Computed values

When Ag2InBS4 (I-4) (under biaxial strain of +2% in the (001) plane) is calculated with r²SCAN+D3(BJ) (remark: without LO-TO splitting), the highest phonon wavenumber at q = 0 (without LO–TO splitting) is 604 cm⁻¹.
When Z-phase TaCrN is calculated with DFT (LDA) (remark: without LO-TO splitting), the highest phonon wavenumber at q = 0 (without LO–TO splitting) is 606 cm⁻¹.
We ran PET-OMAD-S (machine-learned potential) on CuAgBi (P63mc) (lattice parameters set to CuInBi values) (remark: without LO-TO splitting) and found that its highest phonon wavenumber at q = 0 (without LO–TO splitting) is 175 cm⁻¹.
When TaW3 (Immm) (+2% biaxial (001) strain at constant perpendicular cell length) is calculated with DFT-HSE06 (remark: without LO-TO splitting), the highest phonon wavenumber at q = 0 (without LO–TO splitting) is 204 cm⁻¹.
We ran DFT-r2SCAN on ZnAl2Se4 (P-42m) (+1.5% uniaxial strain along [110]) (remark: without LO-TO splitting) and found that its highest phonon wavenumber at q = 0 (without LO–TO splitting) is 402 cm⁻¹.
When L12 TiAl3 (Pm-3m) (+4.5% shear strain between [110] and [001]) is calculated with HSEsol (remark: without LO-TO splitting), the highest phonon wavenumber at q = 0 (without LO–TO splitting) is 378 cm⁻¹.
When Cu2AlBSe4 (I-4) is calculated with DFT-PBEsol (remark: without LO-TO splitting), the highest phonon wavenumber at q = 0 (without LO–TO splitting) is 549 cm⁻¹.
We ran MEAM (force field) on hexagonal close-packed Ir (under biaxial strain of +1.2% in the (11-20) plane) (remark: without LO-TO splitting) and found that its highest phonon wavenumber at q = 0 (without LO–TO splitting) is 261 cm⁻¹.
When PtAg2Cu (Cmmm) is calculated with HISS (remark: without LO-TO splitting), the highest phonon wavenumber at q = 0 (without LO–TO splitting) is 216 cm⁻¹.
We ran DFT-HSE06 on β-MoGe2 (I4/mmm) (remark: without LO-TO splitting) and found that its highest phonon wavenumber at q = 0 (without LO–TO splitting) is 279 cm⁻¹.
We ran DFT-HSE06 on CsKAsH (P3m1) (remark: without LO-TO splitting) and found that its highest phonon wavenumber at q = 0 (without LO–TO splitting) is 1978 cm⁻¹.
We ran DFT-r2SCAN on NaLuO2 (P63/mmc) (-2% uniaxial strain along [1-100]) (remark: without LO-TO splitting) and found that its highest phonon wavenumber at q = 0 (without LO–TO splitting) is 527 cm⁻¹.